Relaxed structures from a DFT study of Sc(Me-amd)Cp2 adsorbed on Al/Sc-terminated Al3Sc(111) precovered with 2.0 Me-amd per nm²

They can include metastable forms and reference structures, such as a clean host or a free molecule. Learned potentials proposed many of the starting structures, and made any amorphous part.

A slab (Al84C30H55N10Sc29), relaxed in rev-vdW-DF2 with the first 56 atoms held:
208
Lattice="15.3199 0 0 -7.66 13.2674 0 0 0 32.5" pbc="T T F"
Sc 0 0 6
Al 7.66 0 6
Al 2.736 0.948 6
Al 10.396 0.948 6
Sc 5.471 1.895 6
Al 13.131 1.895 6
Al 0.547 2.843 6
Al 8.207 2.843 6
Al 3.283 3.791 6
Sc 10.943 3.791 6
Al -1.641 4.738 6
Al 6.019 4.738 6
Sc 1.094 5.686 6
Al 8.754 5.686 6
Al -3.83 6.634 6
Al 3.83 6.634 6
Al -1.094 7.581 6
Sc 6.566 7.581 6
Al 1.641 8.529 6
Al 9.301 8.529 6
Sc -3.283 9.477 6
Al 4.377 9.477 6
Al -0.547 10.424 6
Al 7.113 10.424 6
Al -5.471 11.372 6
Sc 2.189 11.372 6
Al -2.736 12.32 6
Al 4.924 12.32 6
Al 6.019 0.316 8.364
Al 13.678 0.316 8.364
Al 1.094 1.264 8.364
Sc 8.754 1.264 8.364
Al 3.83 2.211 8.364
Al 11.49 2.211 8.364
Sc -1.094 3.159 8.364
Al 6.566 3.159 8.364
Al 1.641 4.107 8.364
Al 9.301 4.107 8.364
Sc 4.377 5.054 8.364
Al 12.037 5.054 8.364
Al -0.547 6.002 8.364
Al 7.113 6.002 8.364
Al 2.189 6.95 8.364
Sc 9.848 6.95 8.364
Al -2.736 7.897 8.364
Al 4.924 7.897 8.364
Sc 0 8.845 8.364
Al 7.66 8.845 8.364
Al -4.924 9.793 8.364
Al 2.736 9.793 8.364
Al -2.189 10.74 8.364
Sc 5.471 10.74 8.364
Al 0.547 11.688 8.364
Al 8.207 11.688 8.364
Sc -4.377 12.636 8.364
Al 3.283 12.636 8.364
Sc -2.19 6.315 10.636
Al 4.346 0.64 10.681
Al -0.552 1.577 10.695
Al 7.136 1.556 10.687
Al 4.944 3.502 10.676
Al 5.489 6.297 10.731
Al 0.536 7.243 10.744
Al 8.215 7.269 10.706
Al -4.349 8.217 10.743
Al 1.107 10.113 10.723
Al 6.574 11.969 10.747
Al -5.985 12.972 10.722
Sc 2.175 2.547 10.774
Al 9.833 2.47 10.845
Al 12.565 3.484 10.753
Al -0.037 4.374 10.825
Sc 7.683 4.427 10.759
Al 2.79 5.38 10.823
Al 10.371 5.424 10.815
Sc 3.271 8.205 10.789
Al -1.585 9.151 10.81
Al 6.004 9.195 10.772
Sc 8.773 10.097 10.79
Al 3.841 11.039 10.811
Al -3.859 11.104 10.826
Sc -1.107 11.989 10.759
Al 1.628 12.926 10.757
Sc 12.051 0.607 10.925
Sc 5.463 1.912 12.921
Sc 0.04 0.017 12.988
Sc 6.576 7.58 13.026
Al 7.645 0.072 13.108
Al 13.384 2.031 13.117
Al 8.063 2.797 13.107
Al 3.422 3.748 13.083
Al -1.718 4.797 13.116
Al -3.753 6.695 13.106
Al -1.084 7.495 13.085
Al 9.279 8.313 13.1
Al 1.453 8.645 13.073
Al -2.729 12.486 13.11
Al 2.762 0.925 13.182
Sc 10.912 3.818 13.175
Al 5.987 4.756 13.167
Sc 1.133 5.667 13.168
Sc -3.288 9.511 13.159
Al 4.437 9.455 13.217
Al 7.142 10.453 13.243
Al 10.318 0.951 13.313
Al -0.58 10.438 13.264
Sc 2.185 11.396 13.26
Al 0.64 2.782 13.423
Al 8.677 5.681 13.368
Al 3.924 6.669 13.355
Al -5.511 11.454 13.374
Al 4.983 12.293 13.451
N 10.415 2.298 14.713
N 2.663 6.049 14.716
N -1.878 10.268 14.717
N -4.324 10.676 14.719
C 9.191 3.166 14.82
N 1.12 4.111 14.766
C 2.548 4.554 14.804
N 9.556 4.617 14.751
C -2.955 11.303 14.809
N 2.65 11.655 15.413
N 4.875 12.27 15.397
H 0.57 11.411 15.513
H 6.768 13.166 15.536
H 12.095 1.47 15.666
H 2.656 7.906 15.707
H -0.663 8.879 15.733
H 9.389 9.753 15.722
H -0.654 3.728 15.834
H 10.14 6.366 15.764
C 11.222 2.091 15.924
H 3.335 2.865 15.912
H 4.391 4.302 15.918
C -1.565 9.484 15.923
H 8.021 1.751 15.972
C 8.319 2.811 16.022
H 7.404 3.424 16.025
C 3.343 3.965 15.965
C 0.319 4.222 15.994
C 9.927 5.31 15.996
C 2.557 6.835 15.955
C -4.946 10.188 15.964
C -2.809 12.232 16.012
H -1.818 12.713 16.003
H -3.575 13.021 15.982
C 3.781 11.89 16.075
C 6.105 12.518 16.139
H -2.37 8.781 16.2
C 1.436 11.42 16.196
H 0.102 5.268 16.276
H 11.602 3.032 16.353
H 6.663 11.587 16.353
H 10.831 4.894 16.471
H 1.587 6.705 16.465
H -4.353 9.4 16.457
H 1.622 1.36 16.678
H 10.657 1.559 16.714
H 9.105 5.29 16.735
H 3.362 6.584 16.671
H 1.443 10.443 16.714
H -5.108 11.005 16.688
H 0.812 3.725 16.849
H -1.361 10.136 16.792
H 2.933 4.265 16.946
H 1.247 12.22 16.934
H 8.843 2.975 16.981
H -2.924 11.699 16.974
H 5.921 13.052 17.082
C 1.96 0.919 17.616
H 14.114 1.886 17.6
C 3.867 11.731 17.575
H 4.783 11.188 17.848
H -7.166 12.529 17.929
H 3.013 11.181 17.978
H 3.766 2.138 18.148
H 3.907 12.713 18.077
C -6.288 13.072 18.267
C 3.094 1.316 18.379
C -1.155 2.01 18.68
H 1.859 5.203 18.774
H -0.802 4.207 18.898
C -0.947 3.233 19.363
H 3.503 5.104 19.436
C -5.541 12.795 19.436
C 3.191 0.457 19.499
H 6.222 13.191 19.463
C 14.048 0.981 19.656
C 2.429 5.003 19.692
Sc 1.081 1.797 19.775
N 2.092 3.691 20.188
H -5.747 12.004 20.155
H 3.945 0.512 20.281
H 2.185 5.809 20.409
C -0.928 2.965 20.753
C 14.187 1.576 20.935
C 2.468 3.284 21.403
H -0.745 3.691 21.541
N 2.005 2.076 21.734
H 4.288 4.366 21.786
H 14.166 1.053 21.89
C 3.341 4.129 22.295
H 2.849 5.089 22.515
C 2.396 1.39 22.941
H 1.914 0.402 22.961
H 3.488 1.22 23.011
H 3.568 3.631 23.243
H 2.081 1.92 23.859

A slab (Al84C30H55N10Sc29), relaxed in rev-vdW-DF2 with the first 56 atoms held:
208
Lattice="15.3199 0 0 -7.66 13.2674 0 0 0 32.5" pbc="T T F"
Sc 0 0 6
Al 7.66 0 6
Al 2.736 0.948 6
Al 10.396 0.948 6
Sc 5.471 1.895 6
Al 13.131 1.895 6
Al 0.547 2.843 6
Al 8.207 2.843 6
Al 3.283 3.791 6
Sc 10.943 3.791 6
Al -1.641 4.738 6
Al 6.019 4.738 6
Sc 1.094 5.686 6
Al 8.754 5.686 6
Al -3.83 6.634 6
Al 3.83 6.634 6
Al -1.094 7.581 6
Sc 6.566 7.581 6
Al 1.641 8.529 6
Al 9.301 8.529 6
Sc -3.283 9.477 6
Al 4.377 9.477 6
Al -0.547 10.424 6
Al 7.113 10.424 6
Al -5.471 11.372 6
Sc 2.189 11.372 6
Al -2.736 12.32 6
Al 4.924 12.32 6
Al 6.019 0.316 8.364
Al 13.678 0.316 8.364
Al 1.094 1.264 8.364
Sc 8.754 1.264 8.364
Al 3.83 2.211 8.364
Al 11.49 2.211 8.364
Sc -1.094 3.159 8.364
Al 6.566 3.159 8.364
Al 1.641 4.107 8.364
Al 9.301 4.107 8.364
Sc 4.377 5.054 8.364
Al 12.037 5.054 8.364
Al -0.547 6.002 8.364
Al 7.113 6.002 8.364
Al 2.189 6.95 8.364
Sc 9.848 6.95 8.364
Al -2.736 7.897 8.364
Al 4.924 7.897 8.364
Sc 0 8.845 8.364
Al 7.66 8.845 8.364
Al -4.924 9.793 8.364
Al 2.736 9.793 8.364
Al -2.189 10.74 8.364
Sc 5.471 10.74 8.364
Al 0.547 11.688 8.364
Al 8.207 11.688 8.364
Sc -4.377 12.636 8.364
Al 3.283 12.636 8.364
Al 4.37 0.593 10.722
Al -0.534 1.619 10.749
Al 7.114 1.576 10.701
Sc 2.198 2.501 10.704
Al 4.899 3.502 10.722
Al 10.392 5.328 10.742
Sc -2.215 6.343 10.739
Al 5.423 6.256 10.7
Al 8.2 7.277 10.688
Sc 3.302 8.204 10.661
Al 6.004 9.196 10.716
Sc 12.033 0.659 10.761
Al 12.591 3.515 10.795
Sc 7.657 4.411 10.778
Al 2.707 5.355 10.795
Al 0.576 7.237 10.778
Al -1.617 9.175 10.757
Al 1.088 10.068 10.785
Al -3.842 11.085 10.817
Al 3.837 11.055 10.758
Sc -1.049 12.012 10.769
Al 6.556 12.013 10.785
Al 1.649 12.924 10.759
Al -6.026 12.958 10.769
Al 9.812 2.491 10.88
Al -0.014 4.43 10.863
Al -4.441 8.166 10.867
Sc 8.737 10.142 10.87
Sc 6.502 7.521 12.935
Sc 5.447 1.908 12.963
Al 13.283 2.01 13.033
Al 8.785 5.826 13.004
Al -0.948 7.61 13.022
Al 4.912 12.246 13.029
Al 0.555 2.843 13.126
Al 3.329 3.737 13.136
Al 3.883 6.589 13.067
Al 1.668 8.544 13.076
Al 4.394 9.409 13.093
Al -2.692 12.411 13.09
Al 2.778 0.888 13.21
Al 10.32 0.878 13.199
Al 5.943 4.705 13.171
Al -1.706 4.752 13.238
Al 9.126 8.48 13.212
Sc -3.256 9.466 13.17
Al -0.521 10.337 13.17
Al 8.113 2.753 13.254
Sc 10.891 3.733 13.257
Al 11.459 6.565 13.347
Sc 2.186 11.341 13.255
Al -5.411 11.395 13.336
Sc -7.651 13.25 13.262
Al 7.647 0.044 13.489
Al 6.973 10.353 13.501
Sc 1.15 5.673 13.662
N -3.759 7.964 14.717
N -4.606 10.296 14.757
C -4.974 8.844 14.865
N 10.818 1.817 14.956
N 9.084 3.378 14.98
H 12.235 0.279 15.187
H 7.417 4.631 15.261
N 1.824 11.673 15.441
N 7.531 12.756 15.444
N 0.01 13.11 15.449
N 6.848 10.543 15.463
H 3.603 10.588 15.517
H 0.871 1.317 15.558
H 6.272 1.393 15.552
C 10.122 2.776 15.606
H -2.131 7.012 15.619
H 6.396 8.503 15.609
H 3.52 4.971 15.721
H 2.763 7.574 15.703
H -3.966 12.042 15.743
C 11.831 1.122 15.766
C 8.299 4.296 15.822
C 2.497 5.334 15.778
C 2.096 6.714 15.766
C 0.674 6.755 15.934
C -2.97 7.662 15.916
H 12.679 1.778 16.031
H 1.308 3.454 16.05
C 1.329 4.536 15.974
H 0.068 7.656 15.965
C -4.138 10.977 15.974
H 8.868 5.199 16.106
C 0.203 5.41 16.067
H 9.152 7.507 16.09
C 9.561 8.53 16.131
C 7.088 11.691 16.114
C 0.887 12.34 16.113
C 0.357 0.618 16.236
C 6.709 0.626 16.216
H -0.831 5.102 16.202
H 8.731 9.238 16.22
C 6.3 9.418 16.215
C 2.818 10.931 16.21
H -2.54 8.56 16.394
H 5.224 9.539 16.436
H -3.186 10.57 16.362
H 5.873 0.017 16.61
H 11.378 0.709 16.684
H -0.456 1.186 16.731
H 7.942 3.784 16.732
H -3.556 7.112 16.679
H 2.4 10.027 16.697
H -4.89 10.93 16.785
H 5.278 6.248 16.87
H 1.091 0.308 17.002
C 10.484 3.161 17.021
H 10.178 8.614 17.045
H 3.315 11.549 16.983
H 7.176 1.169 17.059
H 11.544 2.99 17.228
H 5.005 3.348 17.171
H 10.267 4.216 17.216
H 6.828 9.237 17.166
C 6.838 11.748 17.605
C 0.786 12.248 17.62
H 9.898 2.561 17.742
H 2.595 2.076 17.851
C 5.02 6.492 17.923
H 5.882 11.266 17.852
H -0.264 12.22 17.939
H 4.857 7.578 17.975
H 1.285 11.354 18.01
H 6.809 12.777 17.979
Sc 1.676 5.908 18.084
H 1.249 13.125 18.105
C 4.952 3.59 18.249
H 0.319 8.781 18.204
H 7.625 11.209 18.16
N 3.829 5.818 18.387
H 5.894 4.082 18.523
C 3.769 4.486 18.499
H 5.907 6.266 18.544
H -1.363 6.703 18.548
N 2.538 4.02 18.743
C 2.268 2.6 18.771
H 4.869 2.643 18.798
H 1.184 2.443 18.871
C 0.47 7.945 18.885
C -0.417 6.85 19.067
H 2.749 2.096 19.63
C 1.579 7.758 19.748
H 2.446 8.411 19.829
C 0.146 5.991 20.044
H -0.28 5.054 20.396
C 1.381 6.549 20.461
H 2.076 6.105 21.169
